crystal & symmetry & theory & result \\
\hline
K3Gd(PO4)2 & #11 & r2SCAN meta-GGA & E_above_hull 0.0 meV/atom; energy of cohesion 5.38 eV atom⁻¹; crystal density 3.92 g/cm^3 \\
Pt4Cu3Sb & #139 & r2SCAN meta-GGA & EFG tensor eigenvalue V_zz for Sb -6.06 ×10²¹ V/m²; EFG asymmetry parameter η at the Sb site 0.00; magnitude of the Sb quadrupole coupling constant 79.6 MHz; highest-frequency Sb NQR line 23.9 MHz \\
YMg4Cu & Pmma & r2SCAN meta-GGA & interband imaginary permittivity ε″ at 0.5 eV 75; interband imaginary permittivity ε″ at 0.75 eV 57; interband imaginary permittivity ε″ at 1 eV 51; interband imaginary permittivity ε″ at 1.25 eV 43; interband imaginary permittivity ε″ at 1.5 eV 35; interband imaginary permittivity ε″ at 2 eV 18 \\
SrLa2Sn2 & #127 & r2SCAN meta-GGA & mean Bader charge on strontium atoms 1.20 e; mean Bader charge on lanthanum atoms 1.26 e; mean Bader charge on tin atoms -1.86 e \\